Simulation summary

Calculations on MoCoSi in #216 with SevenNet-0 (machine-learned potential) yield a cell volume per atom of 14.1 Å^3/atom.
Calculations on Nb2TiN3 in #10 (using the Hf2TiN3 cell parameters) with DFT (PBE) yield a DOS within ~0.4 eV of EF of 0.526 states/eV per atom.
With GLLB-SC, we obtain for ordered CaSe0.5Te0.5 in #166 (-3% (10-10) biaxial strain, out-of-plane dimension fixed) a computed lowest direct band-gap energy E_dir of 3.710 eV.
With DFT (PBEsol), we obtain for Hg2PF in #160 a cell volume per atom of 23.1 Å^3/atom.